First-principles data

r²SCAN+rVV10 predicts that Ba₂NiCuSb₂ (space group P-6m2, #187) has a magnetization M of 0.02 Bohr magnetons per atom.
r²SCAN predicts that Mg₂RuGe₂ (space group C2/m, #12) has a mean Bader effective charge Q_B of Mg of 1.59 e, a mean Bader effective charge Q_B of Ru of -1.18 e and a mean Bader effective charge Q_B of Ge of -1.00 e.
HSE06 gives Li2SrZn2Ge2 (space group R-3m) a calculated energy band gap of 0.00 eV.
r²SCAN gives LaYIr₂Al (space group Imm2, #44) an optical dielectric constant (real part, 633 nm) of 1.3 and an imaginary part of the dielectric constant at a wavelength of 633 nm of 14.
r²SCAN gives Ba₂NF (space group Fd-3m, #227) an elastic constant C11 of 96.6 GPa, an elastic constant C12 of 31.9 GPa and an elastic constant C44 of 24.7 GPa.
r²SCAN gives Sr₂PdPt (space group P2₁/m, #11) a principal component of the electric field gradient at the palladium site of 7.40 ×10²¹ V/m², a Pd-site field-gradient asymmetry parameter of 0.57, a modulus of the palladium nuclear quadrupole coupling e²Qq/h of 118 MHz and a position of the highest-frequency peak in the palladium NQR spectrum of 33.6 MHz.
r²SCAN predicts that Ti2TaZn6 (space group P6/mmm) has a Fermi-level density of states g(E_F) in the presence of SOC of 0.54 per eV per atom and a cohesive energy including spin-orbit coupling of 3.01 eV atom⁻¹.
r²SCAN gives Pd₅AlGe (space group P4/mmm, #123) a C_abs/V of a small sphere in water (400–700 nm) of 16 μm²/μm³ and a C_abs/V of a small sphere in water (700–1350 nm) of 4.4 μm²/μm³.
r²SCAN+rVV10 predicts that C₈H₁₂BrNO₃ (space group P1, #1) has an elastic constant C44 of 7.1 GPa, an elastic constant C55 of 4.3 GPa, an elastic constant C66 of 8.6 GPa, an elastic constant C14 of 2.3 GPa, an elastic constant C15 of 0.2 GPa and an elastic constant C16 of 0.7 GPa.
r²SCAN gives Mo₈P₅ (space group Pm, #6) a Mo-4d N(E_F) per eV per Mo atom of 0.78 and a P-3p N(E_F) per eV per P atom of 0.068.
r²SCAN predicts that Mg₄CuAg₂ (space group R-3m, #166) has an elastic constant C11 of 103 GPa, an elastic constant C12 of 46.2 GPa, an elastic constant C13 of 34.3 GPa, an elastic constant C33 of 92.6 GPa, an elastic constant C44 of 25.0 GPa and an elastic constant C14 of -5.3 GPa.
r²SCAN gives CaMg₇Cu₅ (space group Imm2, #44) an intensity reflection coefficient at 450 nm of 64 %, an intensity reflection coefficient at 550 nm of 76 %, an intensity reflection coefficient at 633 nm of 83 % and an intensity reflection coefficient at 650 nm of 84 %.
r²SCAN predicts that Sc6CSe3S2 (space group C2/m) has an unscreened plasma frequency of 3.46 eV, a root-mean-square Fermi velocity of 4.42 ×10⁵ m/s, a product of resistivity and mean free path of 18.7 ×10⁻¹⁶ Ω m², an ω_p,min of 2.69 eV, a maximum plasma frequency of 3.80 eV and a resistivity scaling figure of merit ρλ for the best axis of 15.4 ×10⁻¹⁶ Ω m².
r²SCAN predicts that Ca₂MgPd₂Ga₅ (space group P4/mbm, #127) has a L* of 85, an a* coordinate in CIELAB color space of -2, a CIELAB b* of 3 and a chroma in the CIE L*a*b* colour space of 3.
r²SCAN+rVV10 gives C13H22O (space group P21) an electron effective mass along [010] of 3.6 mₑ.
r²SCAN predicts that BaAg4Al6 (space group P-6m2) has an optical dielectric constant (real part, 633 nm) of -13 and an imaginary part of the dielectric constant at a wavelength of 633 nm of 22.
r²SCAN gives CaNiAl₃ (space group I4mm, #107) a density of electronic states at ε_F of 0.45 per eV per atom.
r²SCAN + spin-orbit coupling gives ZnAl₂Te₂Se₂ (space group P1, #1) a r2SCAN gap with SOC of 2.27 eV.
r²SCAN gives Mg₆AgSn (space group P-6m2, #187) an E_f of -0.10 eV atom⁻¹.
r²SCAN gives Cs₂LiGaF₆ (space group P-3m1, #164) a number of electrons in occupied 2p states per F atom of 5.7 and a centroid of the occupied F 2p PDOS (E_VBM = 0) of -0.96 eV.
r²SCAN+U gives HgFeF₆ (space group P-1, #2) a largest local spin moment inside an integration sphere of 3.32 μB.
r²SCAN predicts that Y₆PdAg₅ (space group Cmmm, #65) has a C_abs/V of a small sphere in water (400–700 nm) of 35 μm²/μm³ and a C_abs/V of a small sphere in water (700–1350 nm) of 7.2 μm²/μm³.
r²SCAN+U gives Na₂PbPuI₈ (space group P2/m, #10) a mean atomic volume of 42.9 Å^3/atom.
r²SCAN gives Y₃Mo₂N₆ (space group I4/mmm, #139) a bare Drude plasma energy of 3.95 eV, a minimum unscreened ħω_p over polarizations of 1.47 eV, a lowest plasmon frequency of 13.54 eV, a solar-weighted absorptance of an optically thick sample of 54 %, a daylight transmission at 10 nm thickness of 63 % and a width of the energy range where the principal components of Re ε differ in sign of 0.00 eV.